{"formula": "Bi2O2S", "sg": "Pnnm", "xc": "r2SCAN", "O p character of the valence band edge [%]": 18}
{"formula": "Ba3 N4 O1 Ru1", "sg": "#140", "xc": "r2SCAN", "O p character of the valence band edge [%]": 63}
{"formula": "Cu1 K1 O2 Pd1", "sg": "#74", "xc": "r2SCAN", "O p character of the valence band edge [%]": 22, "VB-edge orbital contribution from Cu(d) [%]": 35}
{"formula": "Ba3 Cl2 Ga2 O5", "sg": "#139", "xc": "r²SCAN+rVV10", "O p character of the valence band edge [%]": 95}
{"formula": "K3CuO2", "sg": "P42/mnm", "xc": "r2SCAN", "O p character of the valence band edge [%]": 48, "VB-edge orbital contribution from Cu(d) [%]": 47}
{"formula": "delafossite AgScO2", "sg": "R-3m", "xc": "r2SCAN", "O p character of the valence band edge [%]": 32, "VB-edge orbital contribution from Ag(d) [%]": 52}
{"formula": "Ga1 La1 O1 Se2", "sg": "#29", "xc": "r2SCAN", "O p character of the valence band edge [%]": 11}
{"formula": "Ba2 Hg2 I2 O3", "sg": "#2", "xc": "r2SCAN", "O p character of the valence band edge [%]": 46}
{"formula": "Ra5Bi2O9Cl2", "sg": "R-3m", "xc": "r2SCAN", "O p character of the valence band edge [%]": 96}
{"formula": "SrZnOS", "sg": "P63mc", "xc": "r²SCAN+rVV10", "O p character of the valence band edge [%]": 29}
{"formula": "Cl1 In1 O1", "sg": "#59", "xc": "r²SCAN+rVV10", "O p character of the valence band edge [%]": 86}
{"formula": "I2 O1 Pb2", "sg": "#11", "xc": "r²SCAN+rVV10", "O p character of the valence band edge [%]": 63}
{"formula": "BaCdOSe", "sg": "P63mc", "xc": "r²SCAN+rVV10", "O p character of the valence band edge [%]": 46}
{"formula": "Ag1 O6 Rb1 Ta2", "sg": "#225", "xc": "r2SCAN", "O p character of the valence band edge [%]": 69, "VB-edge orbital contribution from Ag(d) [%]": 29}
{"formula": "NaBa2CuO3", "sg": "P4/mmm", "xc": "r2SCAN", "O p character of the valence band edge [%]": 53, "VB-edge orbital contribution from Cu(d) [%]": 43}
{"formula": "Cs1 Fe1 O2", "sg": "#122", "xc": "r2SCAN", "O p character of the valence band edge [%]": 59}